r2SCAN predicts that TiP-type hafnium monophosphide has a DOS at the Fermi level (SOC included) of 0.26 per eV per atom and a cohesive energy Ec including the spin-orbit interaction of 6.14 eV per atom. r2SCAN gives Mn4Sb3As (space group P-6m2) a DOS at the Fermi level (SOC included) of 0.45 per eV per atom.